Computed values

Crystal; Symmetry; System; Functional; Remark; Result
Mg4Pt2Y; P42/mnm; Ag_Mg defect, 1 in 32; DFT-PBEsol; -; density of states within about 0.4 eV of the Fermi level 0.515 states/eV per atom
Na6AsBi; P-6m2; (11-20) surface, 7.9 Å film; DFT-r2SCAN; -; electron affinity 3.38 eV
Al6FeY2; Fm-3m; -; DFT-r2SCAN; doubtful; volume 18.5 Å³ per atom
BaIrRhSn2; I-4m2; Cs_Ba defect, 1 in 5; DFT-PBEsol; -; density of states within about 0.4 eV of the Fermi level 0.399 states/eV per atom
Cu4MnPd4 (100) surface; I4/mmm; 7.9 Å film; MACE-MPA-0 (machine-learned potential); -; surface energy 1.60 J/m²
AgBSe2 (110) surface; I-42d; 6.0 Å film; TM; -; ionization potential 5.50 eV
AlGa2Pd2; -; (10-10) film, about 11 Å thick (on the ordered crystal's own axes), with Tl for the outermost Ga; DFT-HSE06; -; work function 4.06 eV
C2ScSe2Y3 (11-20) surface; P3m1; 9.1 Å film; HISS; -; calculated smallest direct gap 1.206 eV